{"formula": "the aqueous cleavage of the Si-N bond of Si(NH2)2F-NHSiH3 (a cluster model of silicon nitride) by acetic acid", "case": "3 further explicit waters, etchant at 1 mol/L, associative path", "xc": "LC-ωPBE-D3(BJ)/SMD//B3LYP-D4", "remark": "this method missed its lab check", "relative free energy of the product complex (PC) at 25 °C, with the sum of the isolated reactants set to zero [kJ mol⁻¹]": -39.8}
{"formula": "Cl on O's site in amorphous In-Ga-Zn oxide (In:Ga:Zn = 1:1:2)", "case": "Fermi level at the conduction band minimum, against ½Cl2 and ½O2", "xc": "HISS", "remark": "a learned potential made the glass; not checked against measurements", "standard deviation of the formation energy over sites, charge state +1 [eV]": 0.45}
{"formula": "addition reaction MoO2F2 + HCHO → Mo(HCOO)(OH)F2 in the gas phase", "xc": "ωB97X-D3(BJ)", "TS entropy at 298 K and 1 bar relative to separated reactants (singlet pathway, step 1 of 2) [J/(mol K)]": -166.8, "zero-point vibrational energy (ZPVE) of the transition state relative to the separated reactants for singlet step 1 of 2 [kJ mol⁻¹]": 9.5}
{"formula": "amorphous SiO2 with 4.1 OH per nm²", "case": "reaction O-[C3H9Si]* + Ru(acac)2(CO)2 → O-Ru(acac)(CO)2* + [C3H9Si]acac (Ru(acac)2(CO)2 = bis(acetylacetonato)dicarbonylruthenium) at a full inhibitor layer of (dimethylamino)trimethylsilane (bound by SiMe3(NMe2) + H* → SiC3H9* + C2H7N; 2.8 per nm²), less one molecule per cell,, 1.45 nm² cell, gas at 10 Pa", "xc": "transition-state theory on r2SCAN+rVV10", "remark": "not checked against measurements; a higher saddle may lie on the way; crowded by its periodic images; one patch of a glass that a learned potential made; the slab has a lower form; with estimated vibrations", "log10 of the net turnover frequency in s⁻¹ at 150 °C, neglecting competing reactions": -32.2, "log10 of the net turnover frequency in s⁻¹ at 250 °C, neglecting competing reactions": -26.8, "log10 of the net turnover frequency in s⁻¹ at 350 °C, neglecting competing reactions": -23.1}
{"formula": "the reaction COH* → OH* + C* on Mo(111)", "xc": "optB88-vdW//rev-vdW-DF2", "remark": "not checked against measurements", "ΔE of reaction with adsorbates at infinite separation [eV]": -1.27}
{"formula": "one Pt atom on free-standing pristine monolayer 1T-ZrS2", "xc": "HSE06+rVV10 on r2SCAN+rVV10 geometries", "remark": "the same calculation in r2SCAN+rVV10 missed its lab check", "depth of the deepest binding site below the free-atom energy (positive if bound) [eV]": 4.80}
{"formula": "Cu(111) with 1.1 F/nm² on the terrace", "case": "etch step *CuF + *F → CuF2(g) (the Cu is an adatom, and takes F from the terrace), cell area 0.88 nm²", "xc": "r2SCAN+rVV10", "remark": "not checked against measurements; a higher saddle may lie on the way; the open-shell product is less sure", "effective barrier including desorption, defined as the largest rise from any state to a later state [eV]": 3.16}
{"formula": "substitutional S on the Se site in freestanding 2H-MoSe2 monolayer", "xc": "rev-vdW-DF2", "remark": "not checked against measurements", "formation energy when neutral (from α-S and solid Se) [eV]": -0.42}
{"formula": "atomic F adsorbed on GaN(0001), with H on three in four of the top Ga atoms", "case": "coverage of 0.95 nm⁻²", "xc": "r2SCAN+rVV10", "remark": "a self-trapped state could be lower; the gap nearly closes, so it's sensitive to the cell and method; the slab has an unscreened polarization field; at best metastable, as a reacted form is lower in r2SCAN+rVV10", "shortest bond from adsorbate F to surface Ga [Å]": 1.76}
{"formula": "gas-phase ion-pair formation e⁻ + HfCpCl → HfCl⁺ + Cp⁻ + e⁻", "xc": "PBE0-D3(BJ)//ωB97X-D3(BJ)", "remark": "not checked against measurements; a ground state's spin is unsure", "thermochemical threshold at 0 K [eV]": 9.88}
{"formula": "SiH2I2 adsorbed on TiN(111), with a full layer of O in the places of the next N", "case": "coverage 1.08 per nm², intact", "xc": "r2SCAN+rVV10", "remark": "an idealized termination", "distortion energy of the surface on adsorption [eV]": 0.00, "E(adsorbate in adsorbed geometry) − E(relaxed free adsorbate) [eV]": 0.00, "adsorbate-surface interaction energy E_int at the adsorbed geometry [eV]": -0.46, "E_c^nl contribution to E_ads [eV]": -0.37, "change in zero-point vibrational energy on adsorption [eV]": 0.01, "highest-frequency harmonic mode of the adsorbate [cm^-1]": 2261}
{"formula": "a-Al2O3 with a surface OH coverage of 7.2 per nm²", "case": "reaction OctPO3H2 → C8H18O3P* + H* (by O-H scission; OctPO3H2 = octylphosphonic acid), 10 Pa gas pressure, 2.22 nm² cell", "xc": "transition-state theory on ωB97M-V//r2SCAN+rVV10", "remark": "r2SCAN+rVV10 missed its lab check on sticking probabilities; one patch of a glass that a learned potential made; other bonds change too; the slab has a lower form", "log10 of the rate constant of the reverse reaction in s⁻¹ at 250 °C": 7.1}
{"formula": "gaseous Ta(SiH3)F4⁺", "case": "doublet, rearranged, cation of: tetrafluoro(silyl)tantalum", "xc": "ωB97X-D3(BJ)", "Hirshfeld charge on Ta [e]": 1.08, "lowest F Hirshfeld atomic charge [e]": -0.16, "most positive Hirshfeld charge on a single F atom [e]": -0.10, "Hirshfeld N_α − N_β for the Ta atom": 0.91, "lowest Hirshfeld spin population among the fluorine atoms": 0.01, "maximum Hirshfeld N_α − N_β on one F atom": 0.03}
{"formula": "an antiparallel bilayer of PtSe2 sliding from AbC AcB to AbC BaC stacking", "case": "at -4% biaxial strain, sites lettered from the bottom, anions in capitals", "xc": "optB86b-vdW", "remark": "not checked against measurements; sensitive to the choice of valence shells", "energy per unit area required to separate the layers [meV Å⁻²]": 23.23, "sliding barrier ΔE [meV per unit cell]": 21.98, "E_barrier/A for interlayer sliding [meV Å⁻²]": 2.001, "maximum interlayer shear stress [MPa]": 497}
{"formula": "beta-Ga2O3", "case": "nitrogen-on-oxygen substitution next to an oxygen vacancy defect (N_O–Vac_O), charge +2, spin 1/2, on the O site with 4 Ga at a mean 2.01 Å and the O site with 3 Ga at a mean 1.87 Å, about C1 symmetry, nucleus: Ga with 6 O at 1.92 to 2.09 Å, 3.43 Å from the atom with the most spin", "xc": "r2SCAN on HSE06 geometries", "⁶⁹Ga quadrupole coupling constant [MHz]": 11.9, "integrated spin magnetization in the atom's Voronoi volume [electrons]": -0.001}
{"formula": "m-ZrO2", "case": "fluorine-on-oxygen substitution next to hydrogen in an interstitial position (F_O–H_i), charge +1, spin 1/2, on the O site with 3 Zr at a mean 2.09 Å, about C1 symmetry, nucleus: Zr with 7 O at 2.05 to 2.25 Å, 3.34 Å from the atom with the most spin", "xc": "PBEsol on HSE06 geometries", "remark": "not checked against measurements; this charge is never the stable one", "e²qQ/h (⁹¹Zr) [MHz]": -30.8}
{"formula": "amorphous In-Zn oxide (In:Zn = 5:1)", "case": "Zn atom (bonded to 4 O; 2.59 Å from the defect) at interstitial H (charge -1; as H on metal; nearest metals In at 1.9 Å, In at 2.3 Å, Zn at 2.6 Å, Zn at 2.9 Å and In at 3.2 Å)", "xc": "HSE06 on r2SCAN geometries", "remark": "such values missed their lab check; a learned potential made the glass; usually not the lowest form at this charge", "⁶⁷Zn quadrupolar coupling constant C_Q [MHz]": 28.1}
{"formula": "gaseous MoO2(Me-amd)2", "case": "name: bis(N,N'-dimethylacetamidinato)dioxomolybdenum", "xc": "ωB97M-V//ωB97X-D3(BJ)", "Mo 4d contribution to the orbital occupied by the extra electron in the rearranged anion [%]": 61, "O 2p contribution to the orbital occupied by the extra electron in the rearranged anion [%]": 20, "N 2p contribution to the orbital occupied by the extra electron in the rearranged anion [%]": 11, "r.m.s. radius of the captured electron's orbital in the anion after structural rearrangement [Å]": 1.7}
{"formula": "InGaZnO4 (amorphous, low density, 4.75 g/cm³)", "case": "In atom (bonded to 5 O; 2.64 Å from the defect) at interstitial H (charge +1; as a hydroxyl; nearest metals Zn at 2.3 Å, Zn at 2.4 Å, In at 2.6 Å, Zn at 2.7 Å and Ga at 2.9 Å)", "xc": "HSE06 on r2SCAN geometries", "remark": "such values missed their lab check, which had only other elements; a learned potential made the glass", "¹¹⁵In quadrupolar coupling constant C_Q [MHz]": 282}
{"formula": "N segregated to the (21-31) twin boundary in hexagonal close-packed Ru", "case": "interstitial occupancy, solute areal density of 1.07×10¹⁴ cm⁻²", "xc": "r2SCAN + Landauer transport", "remark": "this method missed its lab check on pure metals' clean boundaries; may not be converged", "solute-induced increase in specific grain boundary resistance [fΩ m²]": 0.041, "resistance-area product [fΩ m²]": 0.809, "⟨R⟩, average electron reflection probability [%]": 55.1, "areal Landauer conductance [×10¹⁵ S/m²]": 0.6814}
{"formula": "the reaction CoCp(CO)* → Co(CO)* + (Cp)* on Co/Si-terminated CoSi(100)", "xc": "harmonic transition-state theory on optB88-vdW//rev-vdW-DF2", "remark": "the same calculation in rev-vdW-DF2 missed its lab check on barriers", "lg(k_fwd/s⁻¹) at 200 °C": 1.0, "lg(k_fwd/s⁻¹) at 300 °C": 3.2, "lg(k_fwd/s⁻¹) at 400 °C": 4.8, "log10 of the reverse rate constant in s⁻¹ at 300 °C, per site at unit coverages": 9.8}
{"formula": "gaseous RhCp(C2Me2)", "case": "name: (2-butyne)(cyclopentadienyl)rhodium", "xc": "binary-encounter-Bethe (BEB) theory on Hartree-Fock orbitals with an ωB97M-V threshold", "remark": "not checked against measurements; Hartree-Fock's electronic state may differ from DFT's", "⟨σ_ion v⟩ for Maxwellian electrons at kT_e = 2 eV [m³/s]": 1.1e-15, "⟨σ_ion v⟩ for Maxwellian electrons at kT_e = 3 eV [m³/s]": 7.2e-15, "⟨σ_ion v⟩ for Maxwellian electrons at kT_e = 5 eV [m³/s]": 3.9e-14, "⟨σ_ion v⟩ for Maxwellian electrons at kT_e = 10 eV [m³/s]": 1.9e-13}
{"formula": "amorphous In2O3", "case": "O atom (neighbours In at 2.09 Å (which has 6 O), In at 2.15 Å (6 O), In at 2.18 Å (6 O), In at 2.32 Å (6 O)), defect-free, quenched sample 2, 1 eV broadening, energy scale calibrated to ZnO's measured peak", "xc": "r2SCAN with a full core hole", "remark": "not checked against measurements; a learned potential made the glass", "O K-edge XAS peak cross-section (1st of 2 peaks) [Mb]": 1.05, "X-ray absorption cross-section σ at the 2nd of 2 O K-edge peaks [Mb]": 0.93}
{"formula": "metal-insulator-metal stack (amorphous Al2O3, TiN(001) electrodes)", "case": "Al atom (bonded to 4 O at 1.73 to 1.80 Å; 2.7 Å into the amorphous Al2O3 from the electrode's outer plane) in a stack", "xc": "r2SCAN ΔSCF", "remark": "atoms' shifts narrowly missed their lab check; one small model of the interface; the stack has a lower, rebuilt form; the oxide's binding energies are probably too high", "Al 2p XPS peak position in binding energy (E_F = 0, calibrated to one measured peak) [eV]": 75.28}
{"formula": "GaAs(100)-(2×2), ending in As dimers with one H each", "case": "etch step *AsH + HBr(g) → Br (on 2 Ga) + *AsH-H (HBr splitting its H-Br bond), 1.28 nm² cell", "xc": "ωB97M-V//r2SCAN+rVV10", "remark": "not checked against measurements", "energy of adsorption before the reaction step (negative if bound) [eV]": -0.33, "ΔE from the separated reactants to the product [eV]": -0.91}
{"formula": "an O vacancy near the interface of amorphous ZrO2 on amorphous Al2O3", "case": "3.0 Å into the amorphous Al2O3 from interface 1, at a site bonded to 3 Al", "xc": "HISS", "remark": "one site in one model; a metastable level in HSE06; the same calculation in HSE06 missed its lab check", "(+1/0) charge transition level above the a-ZrO2 VBM [eV]": 4.69}
{"formula": "SiH2Br2 adsorbed on the Si-terminated HfSi(210) surface (b < c < a)", "xc": "RPBE//rev-vdW-DF2", "remark": "the same calculation in rev-vdW-DF2 missed its lab check on binding energies; some starts fell apart, so it may be short-lived", "ΔG_ads (harmonic approximation, 200 °C, 10 Pa) [eV]": 0.40, "ΔG_ads (harmonic approximation, 300 °C, 10 Pa) [eV]": 0.66, "ΔG_ads (harmonic approximation, 400 °C, 10 Pa) [eV]": 0.91}
{"formula": "HfZrO4", "sg": "P21", "case": "hydrogen in an interstitial position (H_i), chemically ordered alloy", "xc": "DD-RSH-CAM", "remark": "this charge state isn't settled", "nearest-neighbour H–Zr distance, charge state -3 [Å]": 1.94}
{"formula": "amorphous In-Zn-O with In:Zn = 1:1", "case": "Zn atom (bonded to 4 O; to 5 O without the defect; 2.64 Å from the defect) at an O vacancy holding one H (charge +1; as H on metal; the missing O was bonded to 1 In and 3 Zn; nearest metals Zn at 1.9 Å, In at 1.9 Å, Zn at 2.1 Å, Zn at 2.6 Å and Zn at 3.3 Å)", "xc": "DFT (r2SCAN)", "remark": "such values missed their lab check; a learned potential made the glass", "⁶⁷Zn quadrupolar coupling constant C_Q [MHz]": 21.1, "electric-field-gradient (EFG) asymmetry η": 0.12}
{"formula": "beta-Si3N4", "case": "silicon antisite on the nitrogen site next to a nitrogen vacancy defect (Si_N–Vac_N), 3-fold Si-coordinated N site (mean distance 1.73 Å) and 3-fold Si-coordinated N site (mean distance 1.74 Å), total magnetic moment 1 μB for q = +1 and 0 μB for q = 0, metastable configuration for q = 0", "xc": "DD-r2SCAN", "remark": "such values missed their lab check", "photoluminescence linewidth at 0 K for recombination of a conduction-band electron with the defect in charge state +1 [eV]": 0.61, "spectral width of the emission at T = 0 K (h⁺ capture, initial q = 0) [eV]": 0.60}
{"formula": "bare anatase TiO2(101)", "case": "ordered monolayer of the amine C6H7N (R-NH2 → RNH2*, R = phenyl), 5.17 molecules per nm², 2 per cell", "xc": "rev-vdW-DF2", "remark": "not checked against measurements", "grafting energy per molecule from the vapour onto the ungrafted surface (favourable when negative) [eV]": -1.00, "grafting energy per unit area from the vapour onto the ungrafted surface (negative = favourable) [eV/nm²]": -5.2}
{"formula": "H-atom loss on electron ionization of gaseous IrHF2 (products: IrF2⁺ + H + 2 e⁻)", "xc": "r2SCAN-D4//ωB97X-D3(BJ)", "remark": "not checked against measurements", "thermochemical threshold at 0 K [eV]": 13.26}